First-principles data

At the r2SCAN+rVV10 level, the Li interstitial in orthorhombic Sb2Se3 [No. 62] (remark: this charge state isn't settled) shows a distance between Li and its nearest neighbor Se in the -1 charge state of 2.44 Å.